Simulation summary

[LDA + Kubo-Greenwood on PBEsol geometries] Ta (space group Im-3m), randomly placed Cu atoms on Ta sites, 12.0 per 100 lattice sites, atoms at rest, averaged over directions: residual resistivity = 51.7 μΩ cm, residual resistivity per defect concentration = 4.3 μΩ cm per % of sites
[r²SCAN + Kubo-Greenwood on PBEsol geometries] Cu (copper) (space group Fm-3m), random distribution of I on the Cu sublattice, mean over directions with stationary atoms, 2.9 defects for every 100 sites of the host lattice: residual resistivity = 22.0 μΩ cm, residual resistivity per defect concentration = 7.6 μΩ cm per % of sites
[PBEsol + Kubo-Greenwood] Ru (space group P63/mmc), randomly placed Ga atoms on Ru sites, 3.1 per 100 lattice sites, atoms at rest, averaged over directions: residual resistivity = 20.7 μΩ cm, residual resistivity per defect concentration = 6.6 μΩ cm per % of sites
[r²SCAN + Kubo-Greenwood on PBEsol geometries] W (tungsten) (space group Im-3m), random distribution of Ni on the W sublattice, mean over directions with stationary atoms, 12.0 defects for every 100 sites of the host lattice: residual resistivity = 62.3 μΩ cm, residual resistivity per defect concentration = 5.2 μΩ cm per % of sites
[LDA + Kubo-Greenwood on PBEsol geometries] CuAl2 (space group I4/mcm), randomly placed Zn atoms on Al sites, 6.2 per 100 lattice sites, or 9% of the Al sites, atoms at rest, averaged over directions (remark: may be somewhat high, as the method gives the perfect crystal a resistivity too): residual resistivity = 3.6 μΩ cm, residual resistivity per defect concentration = 0.58 μΩ cm per % of sites
[LDA + Kubo-Greenwood on PBEsol geometries] V3Si (trivanadium silicide) (space group Pm-3n), randomly distributed V vacancies, 6.2 per 100 lattice sites, i.e. 8% of the V sublattice, ferromagnetic initialization, static lattice, directionally averaged, two-current model (remark: spin mixing could raise it): residual resistivity = 104 μΩ cm, residual resistivity per defect concentration = 17 μΩ cm per % of sites
[PBEsol + Kubo-Greenwood] RuAl (ruthenium aluminide) (space group Pm-3m), random distribution of Pd on the Ru sublattice, mean over directions with stationary atoms, defect-to-lattice-site ratio 11.8:100, or 24% of the ruthenium positions: residual resistivity = 23.7 μΩ cm, residual resistivity per defect concentration = 2.0 μΩ cm per % of sites
[LDA + Kubo-Greenwood on PBEsol geometries] NiSi2 (nickel disilicide) (space group Fm-3m), random distribution of Co on the Ni sublattice, mean over directions with stationary atoms, defect-to-lattice-site ratio 2.9:100, or 9% of the nickel positions (remark: over 15% unsure, as the sampled cells differ; the extrapolation to zero broadening is over 20% unsure; may be somewhat high, as the method gives the perfect crystal a resistivity too): residual resistivity = 4.7 μΩ cm, residual resistivity per defect concentration = 1.6 μΩ cm per % of sites
[PBEsol + Kubo-Greenwood] amorphous Ru24W36C40, melt-quenched, atoms at rest (remark: the same calculation in r2SCAN missed its lab check on glasses; some light atoms bonded to each other; not fully relaxed; a learned potential made the glass): residual resistivity = 170 μΩ cm
[r²SCAN + Kubo-Greenwood on PBEsol geometries] Ir (space group Fm-3m), randomly placed Cu atoms on Ir sites, 5.8 per 100 lattice sites, atoms at rest, averaged over directions: residual resistivity = 21.3 μΩ cm, residual resistivity per defect concentration = 3.7 μΩ cm per % of sites
[PBEsol + Kubo-Greenwood] amorphous phase of Ru30Ta45C25, prepared by melt quenching, static atoms (remark: the same calculation in r2SCAN missed its lab check on glasses; a learned potential made the glass): residual resistivity = 176 μΩ cm
[PBEsol + Kubo-Greenwood] IrAl (space group Pm-3m), random distribution of W on the Ir sublattice, mean over directions with stationary atoms, defect-to-lattice-site ratio 2.8:100, or 6% of the iridium positions (remark: the extrapolation to zero broadening is over 20% unsure; spin-orbit coupling, which is left out, would probably raise it): residual resistivity = 42.7 μΩ cm, residual resistivity per defect concentration = 15 μΩ cm per % of sites
[r²SCAN + Kubo-Greenwood on PBEsol geometries] NiAl (space group Pm-3m), randomly placed Re atoms on Ni sites, 11.8 per 100 lattice sites, or 24% of the Ni sites, atoms at rest, averaged over directions: residual resistivity = 84.2 μΩ cm, residual resistivity per defect concentration = 7.1 μΩ cm per % of sites
[r²SCAN + Kubo-Greenwood on PBEsol geometries] Mo (molybdenum) (space group Im-3m), random distribution of W on the Mo sublattice, mean over directions with stationary atoms, 6.0 defects for every 100 sites of the host lattice (remark: the extrapolation to zero broadening is over 20% unsure; may be somewhat high, as the method gives the perfect crystal a resistivity too; spin-orbit coupling, which is left out, would probably raise it): residual resistivity = 0.37 μΩ cm, residual resistivity per defect concentration = 0.062 μΩ cm per % of sites
[r²SCAN + Kubo-Greenwood on PBEsol geometries] Ta2N (ditantalum nitride) (space group P-3m1), random distribution of Ru on the Ta sublattice, mean over directions with stationary atoms, defect-to-lattice-site ratio 3.0:100, or 5% of the tantalum positions: residual resistivity = 56.3 μΩ cm, residual resistivity per defect concentration = 19 μΩ cm per % of sites
[r²SCAN + Kubo-Greenwood on PBEsol geometries] amorphous phase of Ru60Al15O25, prepared by melt quenching, static atoms (remark: this method missed its lab check on glasses; its elements have begun to separate, so it may depend on the cell's size; a learned potential made the glass): residual resistivity = 195 μΩ cm
[r²SCAN + Kubo-Greenwood on PBEsol geometries] Al (space group Fm-3m), randomly placed Pt atoms on Al sites, 2.9 per 100 lattice sites, atoms at rest, averaged over directions: residual resistivity = 7.3 μΩ cm, residual resistivity per defect concentration = 2.5 μΩ cm per % of sites
[LDA + Kubo-Greenwood on PBEsol geometries] NiSi (space group Pnma), randomly placed Ru atoms on Ni sites, 6.2 per 100 lattice sites, or 12% of the Ni sites, atoms at rest, averaged over directions (remark: a cell changed shape, which a film might not allow): residual resistivity = 84.0 μΩ cm, residual resistivity per defect concentration = 13 μΩ cm per % of sites
[PBEsol + Kubo-Greenwood] Al3Sc (scandium trialuminide) (space group Pm-3m), random distribution of Pd on the Al sublattice, mean over directions with stationary atoms, defect-to-lattice-site ratio 12.0:100, or 16% of the aluminum positions: residual resistivity = 93.6 μΩ cm, residual resistivity per defect concentration = 7.8 μΩ cm per % of sites
[r²SCAN + Kubo-Greenwood on PBEsol geometries] ZrN (zirconium nitride) (space group Fm-3m), random distribution of Cu on the Zr sublattice, mean over directions with stationary atoms, defect-to-lattice-site ratio 12.0:100, or 24% of the zirconium positions (remark: the lattice partly rebuilt itself on relaxing; not fully relaxed): residual resistivity = 242 μΩ cm, residual resistivity per defect concentration = 20 μΩ cm per % of sites
[LDA + Kubo-Greenwood on PBEsol geometries] ScAl (space group Pm-3m), site-exchange disorder, LRO parameter S = 0.00 (S = 1 ordered, S = 0 random), ferromagnetic starting moments, static lattice, direction-averaged, two-current model with spin channels in parallel (remark: not checked against measurements; spin mixing could raise it; the lattice partly rebuilt itself on relaxing; a cell changed shape, which a film might not allow; relaxed without spin): residual resistivity = 169 μΩ cm
[PBEsol + Kubo-Greenwood] Al3Y (space group P6_3/mmc), random distribution of yttrium vacancies, mean over directions with stationary atoms, defect-to-lattice-site ratio 6.2:100, or 25% of the yttrium positions (remark: a cell changed shape, which a film might not allow): residual resistivity = 77.0 μΩ cm, residual resistivity per defect concentration = 12 μΩ cm per % of sites